{"formula": "amorphous SiO2 with a surface fluorine density of 4.1 nm⁻²", "case": "C atom (bonded to H, C and N; one of 2 alike) of intact adsorbed imidazole, coverage 0.69 per nm²", "xc": "r²SCAN on r²SCAN+rVV10 geometries", "remark": "one small patch, and a learned potential made the glass; the surface is metastable, as it has a lower form", "atoms-in-molecules (AIM) charge on C in the ground state [e]": 0.36, "final-state Bader charge of C, including the core-hole charge [e]": -0.78, "adsorbate Bader electron gain in the core-hole state (overstates charge transfer)": 0.13, "peak-to-peak variation of the initial-state carbon 1s shift among like atoms [eV]": 0.15}